Simulation summary

Rh [Fm-3m], Mn-Mn pair (Mn on Rh's site), 108-site supercell, 3.78 Å apart, on lattice sites 3.81 Å apart, sharing 4 host neighbours, parallel moments / r2SCAN meta-GGA (remark: not checked against measurements; this functional magnetizes the host in some of these cells, perhaps spuriously) / E_↑↓ − E_current 0.018 eV